Calculated properties

- tetragonal Hf₃Si₂(100) with a tetragonal Mo₅Si₃(110) overlayer: r2SCAN+rVV10 work of interfacial separation 4.25 J m-2, shortest nearest-neighbor distance across the interface 2.40 angstrom, work function of Mo₅Si₃ minus that of Hf₃Si₂ 1.08 eV
- tetragonal RuO₂(100) with a cubic LaMg₃(110) overlayer: r2SCAN+rVV10 work of interfacial separation 5.11 J m-2, shortest nearest-neighbor distance across the interface 1.98 angstrom, work function of LaMg₃ minus that of RuO₂ -2.25 eV